Relaxed structures from a DFT study of the reaction O-H* + Si3H8 → O-SiH2(SiH3)* + SiH4 (first ligand exchange) on α-cristobalite SiO2(101) with 4.9 single silanols per nm²

They can include metastable forms, forms that only their symmetry keeps from distorting, and reference structures, such as a clean host or a free molecule. Many lattices were held, and may come from another functional. Learned potentials proposed many of the starting structures, and made any amorphous part.

A slab (24 H, 64 O and 35 Si atoms), relaxed in r2SCAN+rVV10 with the first 40 atoms held:
123
Lattice="12.8567 0 0 -2.0524 12.6918 0 0 0 25" pbc="T T F"
H 7.08 2.814 6
H 3.353 5.987 6
H -0.375 9.16 6
H 8.755 12.333 6
H 1.73 0.184 6.474
H 10.859 3.357 6.474
H 7.132 6.53 6.474
H 3.405 9.703 6.474
O 5.86 1.102 7.332
O 2.133 4.275 7.332
O 11.262 7.448 7.332
O 7.535 10.621 7.332
Si 6.589 2.542 7.355
Si 2.862 5.715 7.355
Si -0.866 8.888 7.355
Si 8.264 12.061 7.355
Si 2.254 0.294 7.843
O 9.266 0.518 7.774
Si 11.383 3.467 7.843
O 5.539 3.691 7.774
Si 7.656 6.64 7.843
O 1.812 6.864 7.774
Si 3.929 9.813 7.843
O 10.942 10.037 7.774
O 0 2.816 7.898
O 9.129 5.989 7.898
O 5.402 9.162 7.898
O 1.675 12.335 7.898
Si 5.232 0.017 8.345
O 2.383 1.84 8.29
Si 1.505 3.19 8.345
O 11.512 5.013 8.29
Si 10.634 6.363 8.345
O 7.785 8.186 8.29
Si 6.907 9.536 8.345
O 4.058 11.358 8.29
O 7.806 2.577 8.414
O 4.078 5.75 8.414
O 0.351 8.923 8.414
O 9.48 12.096 8.414
Si 9.106 1.719 8.849
Si 10.776 11.24 8.847
O 10.409 2.674 8.865
Si 5.378 4.893 8.853
O 6.681 5.847 8.866
Si 1.649 8.066 8.856
O 2.954 9.019 8.866
O -0.772 12.189 8.867
O 5.276 0.63 9.84
O 1.552 3.82 9.83
O 10.644 7.007 9.825
O 6.947 10.169 9.823
O 8.912 1.132 10.341
O 10.534 10.683 10.34
O 5.18 4.326 10.354
O 1.44 7.508 10.358
O 0.117 2.112 11.208
Si 4.643 0.361 11.296
Si 0.893 3.533 11.269
O 9.239 5.334 11.267
Si 10.014 6.758 11.289
O 5.493 8.51 11.258
Si 6.302 9.914 11.274
O 1.797 11.644 11.279
O 3.616 1.565 11.637
O -0.129 4.726 11.626
O 5.278 11.125 11.594
O 8.998 7.954 11.663
Si 11.085 10.842 11.85
Si 9.432 1.345 11.859
Si 5.699 4.522 11.877
Si 1.945 7.669 11.891
O -0.308 10.178 11.948
O 10.899 0.701 12.062
O 7.164 3.882 12.068
O 3.427 7.054 12.054
O 9.563 2.908 12.23
Si 12.439 1.076 12.34
O 5.803 6.078 12.289
O 2.049 9.221 12.343
O -1.608 12.402 12.275
O 5.797 0.369 12.433
O 2.048 3.508 12.405
Si 8.702 4.272 12.372
O 11.209 6.753 12.377
Si 4.961 7.452 12.37
O 7.461 9.93 12.392
Si 1.197 10.591 12.362
O 8.391 0.58 12.834
Si 3.41 2.713 12.756
O 4.661 3.727 12.841
Si -0.355 5.866 12.76
O 0.933 6.842 12.844
Si 8.791 9.096 12.804
O 10.065 10.089 12.843
Si 5.102 12.232 12.756
O -0.252 1.787 13.804
O 8.815 4.886 13.865
O 5.216 8.054 13.859
O 1.289 11.218 13.857
H 4.964 8.969 14.039
H 1.143 12.163 13.981
O 4.968 11.388 14.142
O 3.171 1.967 14.196
H 9.69 5.116 14.203
O -0.693 5.154 14.182
H 0.591 1.649 14.251
H -0.451 4.225 14.275
O 8.631 8.477 14.286
H 7.811 8.007 14.472
H 3.794 2.151 14.903
H 5.183 11.801 14.982
H 2.764 8.982 15.074
H 2.411 12.593 16.141
H 0.734 9.328 16.355
Si 2.217 9.365 16.398
Si 2.935 11.501 17.003
H 4.423 11.579 16.957
H 2.693 6.476 17.692
Si 3.012 7.887 18.025
H 4.487 8.021 18.142
H 2.538 11.797 18.404
H 2.412 8.21 19.345

A slab (24 H, 64 O and 35 Si atoms), relaxed in r2SCAN+rVV10 with the first 40 atoms held:
123
Lattice="12.8567 0 0 -2.0524 12.6918 0 0 0 25" pbc="T T F"
H 7.08 2.814 6
H 3.353 5.987 6
H -0.375 9.16 6
H 8.755 12.333 6
H 1.73 0.184 6.474
H 10.859 3.357 6.474
H 7.132 6.53 6.474
H 3.405 9.703 6.474
O 5.86 1.102 7.332
O 2.133 4.275 7.332
O 11.262 7.448 7.332
O 7.535 10.621 7.332
Si 6.589 2.542 7.355
Si 2.862 5.715 7.355
Si -0.866 8.888 7.355
Si 8.264 12.061 7.355
Si 2.254 0.294 7.843
O 9.266 0.518 7.774
Si 11.383 3.467 7.843
O 5.539 3.691 7.774
Si 7.656 6.64 7.843
O 1.812 6.864 7.774
Si 3.929 9.813 7.843
O 10.942 10.037 7.774
O 0 2.816 7.898
O 9.129 5.989 7.898
O 5.402 9.162 7.898
O 1.675 12.335 7.898
Si 5.232 0.017 8.345
O 2.383 1.84 8.29
Si 1.505 3.19 8.345
O 11.512 5.013 8.29
Si 10.634 6.363 8.345
O 7.785 8.186 8.29
Si 6.907 9.536 8.345
O 4.058 11.358 8.29
O 7.806 2.577 8.414
O 4.078 5.75 8.414
O 0.351 8.923 8.414
O 9.48 12.096 8.414
Si 10.777 11.239 8.846
Si 9.108 1.719 8.852
O 10.408 2.676 8.865
Si 5.378 4.893 8.853
O 6.682 5.847 8.866
Si 1.649 8.065 8.852
O 2.954 9.019 8.867
O -0.772 12.19 8.867
O 5.255 0.634 9.841
O 1.544 3.841 9.817
O 10.64 6.997 9.829
O 6.947 10.173 9.823
O 8.936 1.134 10.349
O 1.438 7.497 10.349
O 10.547 10.665 10.335
O 5.184 4.324 10.353
O 0.149 2.11 11.203
O 5.517 8.486 11.242
Si 4.647 0.368 11.312
Si 0.89 3.55 11.257
O 9.253 5.325 11.302
Si 10.019 6.753 11.298
Si 6.31 9.899 11.273
O 1.831 11.631 11.294
O -0.154 4.724 11.616
O 5.27 11.091 11.612
O 3.621 1.556 11.691
O 8.999 7.947 11.666
Si 11.098 10.833 11.844
Si 9.458 1.336 11.871
Si 5.701 4.507 11.878
Si 1.961 7.644 11.875
O 3.444 7.029 12.02
O -0.293 10.166 11.961
O 10.933 0.717 12.087
O 7.167 3.866 12.07
Si 12.482 1.079 12.346
O 9.561 2.895 12.263
O 5.819 6.063 12.295
O 2.073 9.197 12.329
Si 1.22 10.569 12.35
O -1.591 12.391 12.253
O 5.83 0.382 12.42
O 2.06 3.571 12.372
Si 8.7 4.259 12.394
O 11.219 6.77 12.382
Si 4.973 7.434 12.355
O 7.471 9.927 12.391
O 8.427 0.539 12.833
Si 3.381 2.738 12.774
O 4.665 3.716 12.839
Si -0.354 5.864 12.754
O 0.948 6.825 12.832
Si 8.8 9.093 12.804
O 10.081 10.079 12.841
Si 5.115 12.222 12.755
O -0.163 1.777 13.806
O 5.205 8.05 13.842
O 1.307 11.255 13.811
O 8.792 4.862 13.895
H 4.965 8.97 14.013
H 0.734 1.736 14.166
O 3.001 2.129 14.237
H 9.666 5.11 14.224
O -0.698 5.165 14.181
O 4.947 11.406 14.157
H -0.408 4.254 14.309
O 8.637 8.478 14.288
H 6.634 2.469 14.521
H 7.812 8.016 14.473
H 3.647 1.578 14.691
H 5.187 11.841 14.98
H -0.237 9.999 15.425
Si 0.891 10.965 15.377
Si 6.459 1.923 15.88
H 3.346 8.999 15.908
H 5.145 1.229 15.971
H 0.428 12.256 15.953
H 7.508 0.904 16.151
Si 2.708 10.145 16.603
H 3.729 11.202 16.832
H 6.52 2.985 16.904
H 2.218 9.693 17.931

A slab (24 H, 64 O and 35 Si atoms), relaxed in r2SCAN+rVV10 with the first 40 atoms held:
123
Lattice="12.8567 0 0 -2.0524 12.6918 0 0 0 25" pbc="T T F"
H 7.08 2.814 6
H 3.353 5.987 6
H -0.375 9.16 6
H 8.755 12.333 6
H 1.73 0.184 6.474
H 10.859 3.357 6.474
H 7.132 6.53 6.474
H 3.405 9.703 6.474
O 5.86 1.102 7.332
O 2.133 4.275 7.332
O 11.262 7.448 7.332
O 7.535 10.621 7.332
Si 6.589 2.542 7.355
Si 2.862 5.715 7.355
Si -0.866 8.888 7.355
Si 8.264 12.061 7.355
Si 2.254 0.295 7.843
O 9.267 0.518 7.774
Si 11.383 3.467 7.843
O 5.539 3.691 7.774
Si 7.656 6.64 7.843
O 1.812 6.864 7.774
Si 3.929 9.813 7.843
O 10.941 10.037 7.774
O 0 2.816 7.898
O 9.129 5.989 7.898
O 5.402 9.162 7.898
O 1.675 12.335 7.898
Si 5.232 0.017 8.345
O 2.383 1.84 8.29
Si 1.505 3.19 8.345
O 11.512 5.013 8.29
Si 10.634 6.363 8.345
O 7.785 8.186 8.29
Si 6.907 9.536 8.345
O 4.058 11.358 8.29
O 7.806 2.577 8.414
O 4.078 5.75 8.414
O 0.351 8.923 8.414
O 9.481 12.096 8.414
Si 9.105 1.719 8.854
O 10.408 2.674 8.865
Si 5.378 4.892 8.854
O 6.681 5.848 8.865
Si 1.651 8.065 8.854
O 2.954 9.02 8.866
Si 10.782 11.239 8.851
O -0.774 12.195 8.865
O 5.25 0.656 9.825
O 1.525 3.833 9.824
O 10.645 7.007 9.823
O 6.923 10.176 9.825
O 10.598 10.656 10.347
O 8.908 1.148 10.353
O 5.185 4.323 10.355
O 1.453 7.494 10.353
O 0.033 2.192 11.231
O 9.171 5.352 11.236
O 5.443 8.52 11.232
O 1.72 11.695 11.241
Si 4.566 0.417 11.262
Si 0.839 3.598 11.26
Si 9.965 6.765 11.262
Si 6.235 9.934 11.26
O 3.551 1.632 11.584
O -0.17 4.816 11.586
O 8.956 7.981 11.599
O 5.225 11.15 11.586
Si 9.368 1.364 11.893
Si 5.642 4.535 11.896
Si 1.915 7.708 11.893
Si 11.053 10.893 11.884
O 10.839 0.754 12.147
O 3.385 7.099 12.147
O 7.114 3.931 12.156
O -0.339 10.285 12.174
O -1.688 12.465 12.229
O 9.487 2.931 12.266
O 5.758 6.103 12.273
O 2.033 9.275 12.266
O 5.72 0.435 12.396
Si 12.385 1.146 12.37
O 1.992 3.607 12.395
Si 8.662 4.314 12.383
O 11.124 6.782 12.389
Si 4.931 7.485 12.379
O 7.388 9.946 12.395
Si 1.213 10.659 12.389
Si 3.316 2.743 12.743
Si -0.409 5.925 12.745
Si 8.725 9.106 12.745
Si 4.994 12.265 12.743
O 8.311 0.577 12.833
O 4.582 3.747 12.834
O 0.858 6.927 12.838
O 9.982 10.123 12.821
O -0.242 1.825 13.835
O 8.902 5.007 13.839
O 5.159 8.184 13.835
O 1.464 11.345 13.848
H 0.656 1.752 14.191
O 2.97 2.008 14.154
H 9.807 4.96 14.179
O -0.758 5.192 14.157
H 6.056 8.123 14.193
O 8.411 8.397 14.179
H 2.374 11.297 14.177
O 4.647 11.533 14.157
H 3.333 1.126 14.304
H -0.378 4.319 14.316
H 8.804 7.531 14.342
H 5.039 10.667 14.32
H 11.443 8.384 14.549
H 8.103 11.416 14.622
H -1.206 11.954 14.939
Si -1.211 8.946 15.905
Si 10.983 11.186 16.024
Si 8.677 11.581 15.979
H 0.23 8.833 16.248
H 10.459 0.28 16.427
H 10.866 8.129 16.871
H 7.983 10.649 16.904
H -1.364 11.728 17.315

A slab (24 H, 64 O and 35 Si atoms), relaxed in r2SCAN+rVV10 with the first 40 atoms held:
123
Lattice="12.8567 0 0 -2.0524 12.6918 0 0 0 25" pbc="T T F"
H 7.08 2.814 6
H 3.353 5.987 6
H -0.375 9.16 6
H 8.755 12.333 6
H 1.73 0.184 6.474
H 10.859 3.357 6.474
H 7.132 6.53 6.474
H 3.405 9.703 6.474
O 5.86 1.102 7.332
O 2.133 4.275 7.332
O 11.262 7.448 7.332
O 7.535 10.621 7.332
Si 6.589 2.542 7.355
Si 2.862 5.715 7.355
Si -0.866 8.888 7.355
Si 8.264 12.061 7.355
Si 2.254 0.295 7.843
O 9.267 0.518 7.774
Si 11.383 3.467 7.843
O 5.539 3.691 7.774
Si 7.656 6.64 7.843
O 1.812 6.864 7.774
Si 3.929 9.813 7.843
O 10.941 10.037 7.774
O 0 2.816 7.898
O 9.129 5.989 7.898
O 5.402 9.162 7.898
O 1.675 12.335 7.898
Si 5.232 0.017 8.345
O 2.383 1.84 8.29
Si 1.505 3.19 8.345
O 11.512 5.013 8.29
Si 10.634 6.363 8.345
O 7.785 8.186 8.29
Si 6.907 9.536 8.345
O 4.058 11.358 8.29
O 7.806 2.577 8.414
O 4.078 5.75 8.414
O 0.351 8.923 8.414
O 9.481 12.096 8.414
Si 9.106 1.719 8.854
O 10.408 2.675 8.865
Si 5.379 4.892 8.853
O 6.68 5.849 8.865
Si 1.652 8.065 8.852
O 2.953 9.022 8.866
Si 10.78 11.238 8.854
O -0.774 12.194 8.865
O 5.251 0.663 9.823
O 1.514 3.832 9.825
O 10.652 7.006 9.824
O 6.92 10.18 9.824
O 1.469 7.478 10.347
O 8.913 1.148 10.354
O 5.185 4.317 10.351
O 10.586 10.66 10.35
O 0.032 2.193 11.247
O 9.171 5.357 11.234
O 5.436 8.535 11.234
O 1.695 11.721 11.224
Si 4.557 0.432 11.256
Si 0.831 3.603 11.264
Si 9.962 6.772 11.258
Si 6.233 9.947 11.26
O 3.551 1.653 11.578
O -0.172 4.827 11.593
O 8.947 7.987 11.578
O 5.222 11.163 11.587
Si 9.37 1.368 11.894
Si 5.644 4.54 11.89
Si 1.92 7.722 11.885
Si 11.043 10.883 11.89
O 10.838 0.759 12.161
O 7.114 3.935 12.156
O 5.761 6.11 12.249
O 3.385 7.113 12.179
O 2.04 9.298 12.209
O -0.344 10.277 12.156
O -1.697 12.453 12.248
O 9.488 2.937 12.263
O 5.707 0.44 12.395
Si 12.386 1.142 12.385
O 1.989 3.62 12.395
Si 8.662 4.318 12.381
O 11.112 6.794 12.396
Si 4.938 7.492 12.379
O 7.388 9.962 12.395
Si 1.204 10.669 12.365
Si 3.315 2.761 12.74
Si -0.411 5.946 12.743
Si 8.714 9.099 12.737
Si 4.985 12.278 12.742
O 8.304 0.588 12.832
O 4.583 3.761 12.832
O 0.849 6.958 12.828
O 9.981 10.102 12.831
O -0.226 1.812 13.849
O 8.9 5.012 13.837
O 5.191 8.175 13.838
O 1.456 11.347 13.826
O 8.363 8.362 14.147
H 0.684 1.773 14.178
O 2.974 2.024 14.153
H 9.805 4.958 14.179
O -0.755 5.233 14.166
H 6.101 8.142 14.168
H 2.36 11.279 14.167
O 4.633 11.555 14.16
H 3.362 1.155 14.309
H 8.741 7.488 14.304
H -0.302 4.41 14.38
H 5.089 10.734 14.377
H 2.355 5.115 14.788
H 2.441 8.691 14.779
H 4.65 5.619 15.325
Si 3.246 5.766 15.782
Si 2.661 8.009 16.078
H 5.531 9.323 16.48
H 1.382 8.064 16.838
H 3.097 5.056 17.078
Si 4.279 9.197 17.274
H 3.801 10.568 17.588
H 4.607 8.508 18.546

A slab (24 H, 64 O and 35 Si atoms), relaxed in r2SCAN+rVV10 with the first 40 atoms held:
123
Lattice="12.8567 0 0 -2.0524 12.6918 0 0 0 25" pbc="T T F"
H 7.08 2.814 6
H 3.353 5.987 6
H -0.375 9.16 6
H 8.755 12.333 6
H 1.73 0.184 6.474
H 10.859 3.357 6.474
H 7.132 6.53 6.474
H 3.405 9.703 6.474
O 5.86 1.102 7.332
O 2.133 4.275 7.332
O 11.262 7.448 7.332
O 7.535 10.621 7.332
Si 6.589 2.542 7.355
Si 2.862 5.715 7.355
Si -0.866 8.888 7.355
Si 8.264 12.061 7.355
Si 2.254 0.295 7.843
O 9.267 0.518 7.774
Si 11.383 3.467 7.843
O 5.539 3.691 7.774
Si 7.656 6.64 7.843
O 1.812 6.864 7.774
Si 3.929 9.813 7.843
O 10.941 10.037 7.774
O 0 2.816 7.898
O 9.129 5.989 7.898
O 5.402 9.162 7.898
O 1.675 12.335 7.898
Si 5.232 0.017 8.345
O 2.383 1.84 8.29
Si 1.505 3.19 8.345
O 11.512 5.013 8.29
Si 10.634 6.363 8.345
O 7.785 8.186 8.29
Si 6.907 9.536 8.345
O 4.058 11.358 8.29
O 7.806 2.577 8.414
O 4.078 5.75 8.414
O 0.351 8.923 8.414
O 9.481 12.096 8.414
Si 9.101 1.719 8.851
O 10.41 2.668 8.868
Si 5.381 4.894 8.853
O 6.682 5.851 8.864
Si 1.651 8.066 8.854
O 2.954 9.021 8.865
Si 10.781 11.239 8.853
O -0.773 12.194 8.866
O 5.246 0.656 9.825
O 1.532 3.795 9.842
O 10.662 7.005 9.823
O 6.939 10.182 9.82
O 8.855 1.146 10.34
O 5.204 4.33 10.355
O 1.457 7.495 10.354
O 10.587 10.673 10.356
O 9.246 5.291 11.221
O 5.46 8.504 11.196
Si 6.253 9.916 11.249
O 1.73 11.692 11.244
Si 4.579 0.414 11.271
O 0.068 2.165 11.304
Si 0.89 3.564 11.303
Si 10.001 6.725 11.262
O 3.573 1.626 11.616
O -0.116 4.789 11.62
O 8.961 7.913 11.61
O 5.237 11.119 11.59
Si 9.357 1.317 11.868
Si 5.682 4.548 11.889
Si 1.935 7.709 11.889
Si 11.049 10.868 11.896
O 10.824 0.661 12.022
O 7.154 3.935 12.136
O 3.407 7.095 12.127
O -0.334 10.266 12.145
O 9.508 2.872 12.281
O 5.802 6.116 12.268
O 2.049 9.275 12.265
O -1.718 12.426 12.318
O 5.746 0.412 12.39
Si 12.337 1.105 12.372
O 2.041 3.568 12.435
Si 8.709 4.274 12.374
O 11.16 6.756 12.388
Si 4.952 7.484 12.357
O 7.408 9.904 12.382
Si 1.213 10.652 12.383
Si 8.732 9.049 12.742
Si 5.002 12.229 12.75
O 8.329 0.532 12.841
Si 3.393 2.738 12.792
O 4.625 3.784 12.831
Si -0.367 5.913 12.758
O 0.889 6.928 12.845
O 9.996 10.058 12.824
O 12.462 1.844 13.82
O 8.952 4.981 13.825
O 5.17 8.211 13.804
O 1.412 11.333 13.849
O 3.291 2.043 14.245
H 9.861 4.943 14.159
O -0.716 5.201 14.182
H 6.063 8.143 14.171
O 8.414 8.345 14.179
H 2.323 11.383 14.175
O 4.663 11.487 14.158
H 3.037 1.115 14.287
H 8.752 7.45 14.314
H 4.954 10.57 14.253
H -0.269 4.368 14.375
H 12.122 1.379 14.593
H -1.34 8.333 14.554
H 8.019 11.229 14.624
H -1.144 11.792 15.037
H 10.69 0.509 15.823
Si 8.679 11.706 15.861
Si 11.409 8.78 15.962
Si 10.92 11.066 16.067
H 10.362 7.979 16.647
H -0.151 8.541 16.644
H 7.889 11.274 17.041
H -1.5 11.575 17.398

A slab (24 H, 64 O and 35 Si atoms), relaxed in r2SCAN+rVV10 with the first 40 atoms held:
123
Lattice="12.8567 0 0 -2.0524 12.6918 0 0 0 25" pbc="T T F"
H 7.08 2.814 6
H 3.353 5.987 6
H -0.375 9.16 6
H 8.755 12.333 6
H 1.73 0.184 6.474
H 10.859 3.357 6.474
H 7.132 6.53 6.474
H 3.405 9.703 6.474
O 5.86 1.102 7.332
O 2.133 4.275 7.332
O 11.262 7.448 7.332
O 7.535 10.621 7.332
Si 6.589 2.542 7.355
Si 2.862 5.715 7.355
Si -0.866 8.888 7.355
Si 8.264 12.061 7.355
Si 2.254 0.294 7.843
O 9.266 0.518 7.774
Si 11.383 3.467 7.843
O 5.539 3.691 7.774
Si 7.656 6.64 7.843
O 1.812 6.864 7.774
Si 3.929 9.813 7.843
O 10.942 10.037 7.774
O 0 2.816 7.898
O 9.129 5.989 7.898
O 5.402 9.162 7.898
O 1.675 12.335 7.898
Si 5.232 0.017 8.345
O 2.383 1.84 8.29
Si 1.505 3.19 8.345
O 11.512 5.013 8.29
Si 10.634 6.363 8.345
O 7.785 8.186 8.29
Si 6.907 9.536 8.345
O 4.058 11.358 8.29
O 7.806 2.577 8.414
O 4.078 5.75 8.414
O 0.351 8.923 8.414
O 9.48 12.096 8.414
Si 9.106 1.719 8.853
O 10.408 2.675 8.866
Si 5.379 4.892 8.854
O 6.68 5.85 8.865
Si 1.651 8.065 8.854
O 2.953 9.022 8.866
Si 10.783 11.239 8.851
O -0.774 12.197 8.866
O 5.246 0.66 9.825
O 1.521 3.837 9.823
O 10.641 7.013 9.822
O 6.918 10.179 9.825
O 8.91 1.142 10.349
O 1.462 7.482 10.349
O 10.607 10.652 10.346
O 5.193 4.311 10.351
O 9.163 5.377 11.247
O 5.429 8.549 11.249
Si 4.561 0.441 11.265
O 0.031 2.216 11.251
Si 0.838 3.62 11.264
Si 9.961 6.786 11.263
Si 6.231 9.957 11.264
O 1.709 11.724 11.256
O 3.556 1.664 11.585
O -0.166 4.843 11.587
O 8.958 8.008 11.6
O 5.232 11.183 11.59
Si 9.379 1.375 11.883
Si 5.656 4.544 11.888
Si 1.927 7.715 11.885
Si 11.066 10.902 11.88
O 10.845 0.757 12.142
O 9.506 2.945 12.233
O 7.123 3.933 12.163
O 5.776 6.116 12.232
O 3.391 7.099 12.156
O 2.05 9.287 12.225
O -0.331 10.289 12.182
O -1.673 12.476 12.209
O 5.718 0.461 12.398
Si 12.39 1.149 12.373
O 1.994 3.637 12.397
Si 8.671 4.319 12.384
O 11.123 6.808 12.388
Si 4.938 7.488 12.382
O 7.387 9.971 12.397
Si 1.223 10.663 12.391
Si 3.321 2.777 12.742
Si -0.407 5.956 12.743
Si 8.727 9.135 12.743
Si 4.997 12.301 12.744
O 8.316 0.61 12.834
O 4.59 3.775 12.835
O 0.862 6.954 12.838
O 9.988 10.146 12.821
O -0.24 1.793 13.853
O 8.919 4.981 13.85
O 5.176 8.145 13.852
O 1.487 11.307 13.863
H 0.665 1.735 14.195
O 2.964 2.052 14.157
H 9.832 4.953 14.173
O -0.768 5.235 14.159
H 6.083 8.105 14.189
O 8.406 8.443 14.184
H 2.406 11.274 14.172
O 4.642 11.589 14.165
H 3.413 1.228 14.374
H -0.322 4.408 14.375
H 8.872 7.63 14.412
H 5.142 10.807 14.421
H -1.316 8.473 14.512
H 8.192 11.637 14.517
H -1.123 11.977 15.003
Si -1.313 8.956 15.913
Si 8.703 11.725 15.907
Si 10.985 11.225 16.045
H 10.518 0.412 16.405
H 0.039 8.734 16.485
H 10.571 8.14 16.689
H 7.924 10.783 16.754
H -1.396 11.721 17.367

A slab (16 H, 64 O and 32 Si atoms), relaxed in r2SCAN+rVV10 with the first 40 atoms held:
112
Lattice="12.8567 0 0 -2.0524 12.6918 0 0 0 25" pbc="T T F"
H 7.08 2.814 6
H 3.353 5.987 6
H -0.375 9.16 6
H 8.755 12.333 6
H 1.73 0.184 6.474
H 10.859 3.357 6.474
H 7.132 6.53 6.474
H 3.405 9.703 6.474
O 5.86 1.102 7.332
O 2.133 4.275 7.332
O 11.262 7.448 7.332
O 7.535 10.621 7.332
Si 6.589 2.542 7.355
Si 2.862 5.715 7.355
Si -0.866 8.888 7.355
Si 8.264 12.061 7.355
Si 2.254 0.294 7.843
O 9.266 0.518 7.774
Si 11.383 3.467 7.843
O 5.539 3.691 7.774
Si 7.656 6.64 7.843
O 1.812 6.864 7.774
Si 3.929 9.813 7.843
O 10.942 10.037 7.774
O 0 2.816 7.898
O 9.129 5.989 7.898
O 5.402 9.162 7.898
O 1.675 12.335 7.898
Si 5.232 0.017 8.345
O 2.383 1.84 8.29
Si 1.505 3.19 8.345
O 11.512 5.013 8.29
Si 10.634 6.363 8.345
O 7.785 8.186 8.29
Si 6.907 9.536 8.345
O 4.058 11.358 8.29
O 7.806 2.577 8.414
O 4.078 5.75 8.414
O 0.351 8.923 8.414
O 9.48 12.096 8.414
Si 10.778 11.239 8.846
Si 9.108 1.72 8.851
O 10.409 2.676 8.866
Si 5.377 4.893 8.857
O 6.681 5.847 8.867
Si 1.647 8.066 8.853
O 2.955 9.017 8.869
O -0.771 12.19 8.868
O 5.276 0.621 9.843
O 1.547 3.839 9.819
O 10.646 7.008 9.824
O 6.942 10.155 9.834
O 8.938 1.138 10.35
O 10.546 10.663 10.333
O 5.179 4.333 10.362
O 1.412 7.51 10.351
O 0.133 2.125 11.205
Si 4.639 0.36 11.298
Si 0.889 3.557 11.259
O 9.215 5.339 11.251
Si 9.998 6.757 11.278
O 5.484 8.499 11.274
Si 6.297 9.901 11.287
O 1.79 11.64 11.282
O 3.618 1.566 11.631
O -0.151 4.737 11.611
O 8.984 7.957 11.644
O 5.279 11.116 11.613
Si 11.08 10.848 11.847
Si 9.445 1.363 11.873
Si 5.669 4.516 11.898
Si 1.926 7.653 11.879
O 3.403 7.027 12.011
O -0.315 10.175 11.987
O 10.915 0.743 12.116
O 7.145 3.899 12.1
O 9.544 2.926 12.249
O -1.609 12.407 12.24
O 5.768 6.072 12.327
O 2.044 9.204 12.346
O 5.795 0.356 12.433
Si 12.469 1.096 12.352
O 2.054 3.569 12.382
Si 8.684 4.291 12.375
O 11.183 6.757 12.378
Si 4.922 7.445 12.377
O 7.45 9.911 12.418
Si 1.201 10.583 12.355
O 8.403 0.579 12.833
Si 3.369 2.706 12.756
O 4.638 3.702 12.846
Si -0.381 5.867 12.752
O 0.908 6.845 12.842
Si 8.796 9.086 12.799
O 10.049 10.107 12.837
Si 5.107 12.241 12.764
O -0.158 1.788 13.812
O 1.327 11.335 13.8
O 8.836 4.942 13.853
O 5.092 8.062 13.868
H 4.943 9.005 14.008
H 0.756 1.773 14.136
O 3.006 1.987 14.175
H 9.735 5.085 14.18
O -0.737 5.154 14.17
O 4.966 11.467 14.193
H 3.386 1.112 14.32
H -0.433 4.247 14.297
O 8.695 8.444 14.277
H 8.083 7.713 14.407
H 1.301 10.789 14.589
H 5.563 11.74 14.894

A slab (20 H, 64 O and 34 Si atoms), relaxed in r2SCAN+rVV10 with the first 40 atoms held:
118
Lattice="12.8567 0 0 -2.0524 12.6918 0 0 0 25" pbc="T T F"
H 7.08 2.814 6
H 3.353 5.987 6
H -0.375 9.16 6
H 8.755 12.333 6
H 1.73 0.184 6.474
H 10.859 3.357 6.474
H 7.132 6.53 6.474
H 3.405 9.703 6.474
O 5.86 1.102 7.332
O 2.133 4.275 7.332
O 11.262 7.448 7.332
O 7.535 10.621 7.332
Si 6.589 2.542 7.355
Si 2.862 5.715 7.355
Si -0.866 8.888 7.355
Si 8.264 12.061 7.355
Si 2.254 0.295 7.843
O 9.267 0.518 7.774
Si 11.383 3.467 7.843
O 5.539 3.691 7.774
Si 7.656 6.64 7.843
O 1.812 6.864 7.774
Si 3.929 9.813 7.843
O 10.941 10.037 7.774
O 0 2.816 7.898
O 9.129 5.989 7.898
O 5.402 9.162 7.898
O 1.675 12.335 7.898
Si 5.232 0.017 8.345
O 2.383 1.84 8.29
Si 1.505 3.19 8.345
O 11.512 5.013 8.29
Si 10.634 6.363 8.345
O 7.785 8.186 8.29
Si 6.907 9.536 8.345
O 4.058 11.358 8.29
O 7.806 2.577 8.414
O 4.078 5.75 8.414
O 0.351 8.923 8.414
O 9.481 12.096 8.414
Si 10.776 11.238 8.848
Si 9.108 1.72 8.853
O 10.409 2.677 8.865
Si 5.379 4.894 8.854
O 6.682 5.848 8.865
Si 1.65 8.065 8.853
O 2.953 9.021 8.867
O -0.772 12.188 8.868
O 5.25 0.627 9.842
O 1.532 3.825 9.827
O 10.668 7.011 9.819
O 6.927 10.179 9.824
O 1.45 7.487 10.35
O 10.53 10.663 10.336
O 8.93 1.151 10.354
O 5.194 4.329 10.357
O 0.118 2.119 11.237
O 9.224 5.319 11.208
O 5.47 8.508 11.225
Si 4.612 0.394 11.305
Si 0.872 3.554 11.269
Si 9.996 6.743 11.254
Si 6.261 9.924 11.267
O 1.743 11.684 11.299
O 3.608 1.616 11.642
O -0.167 4.743 11.612
O 8.964 7.934 11.595
O 5.246 11.128 11.62
Si 9.412 1.356 11.889
Si 5.682 4.542 11.889
Si 1.927 7.674 11.886
Si 11.04 10.831 11.86
O -0.348 10.179 12.007
O 10.885 0.741 12.129
O 7.154 3.929 12.129
O 3.407 7.075 12.112
O 9.534 2.922 12.274
O 5.795 6.107 12.276
O 2.027 9.235 12.295
O -1.663 12.385 12.278
O 5.773 0.399 12.429
Si 12.437 1.089 12.378
O 2.032 3.59 12.397
Si 8.703 4.301 12.365
O 11.156 6.758 12.382
Si 4.945 7.477 12.367
O 7.425 9.922 12.39
Si 1.17 10.603 12.357
Si -0.391 5.881 12.746
Si 8.737 9.051 12.749
O 8.358 0.583 12.832
Si 3.369 2.758 12.766
O 4.636 3.759 12.842
O 0.891 6.865 12.831
O 10.012 10.046 12.831
Si 5.06 12.244 12.788
O -0.187 1.778 13.838
O 8.928 5.019 13.814
O 5.125 8.185 13.826
O 1.29 11.25 13.833
H 0.717 1.73 14.181
O 3.017 2.09 14.21
H 9.83 4.968 14.164
O -0.753 5.174 14.17
H 6.023 8.187 14.186
O 8.408 8.319 14.165
O 4.895 11.546 14.237
H -0.376 4.302 14.34
H 8.709 7.407 14.268
H 4.807 10.586 14.265
H 3.617 1.424 14.559
H -0.943 8.475 14.79
Si 1.285 10.654 15.379
H 2.448 9.747 15.56
Si -0.731 9.535 15.807
H 10.995 10.493 15.757
H 1.453 11.826 16.274
H -0.673 8.913 17.155
